Simulation summary

crystal, space group, functional, result
PaPtSi, "P3m1, #156", r2SCAN, energy above competing phases -133 meV/atom; states at Fermi level 0.87 per eV per atom
Li4(HF2)F3, "P-6m2, #187", PBE, energy above competing phases 19 meV/atom
Ba2CdZnO2S2, "I-4m2, #119", r2SCAN, energy above competing phases 71 meV/atom
HgTlSi5As3, P3m1, r²SCAN+rVV10, energy above competing phases 112 meV/atom; states at Fermi level 0.09 per eV per atom